Computed values

At the HISS level, an O vacancy near the interface of amorphous Al$_2$O$_3$ on monolayer WSe$_2$ (a-Al$_2$O$_3$ side, 5.8 Å from interface 1, site with 4 Al nearest neighbors) (remark: one site in one model; a metastable level in HSE06; the same calculation in HSE06 missed its lab check) shows a trap energy above the valence band of 1L WSe$_2$, +1/0 transition of 1.50 eV.
According to TASK, the oxygen vacancy with added NH near the interface of amorphous HfO$_2$ on monolayer WSe$_2$ (a-HfO$_2$ side of interface 1, d = 2.0 Å) (remark: one site in one model; one charge is only metastable; the passivant doesn't stay bonded at the defect; the same calculation in HSE06 missed its lab check) has a trap energy above the valence band of 1L WSe$_2$, 0/-1 transition of 4.17 eV, a trap energy above the valence band of 1L WSe$_2$, 0/-2 transition of 1.98 eV and a trap energy above the valence band of 1L WSe$_2$, -1/-2 transition of -0.21 eV.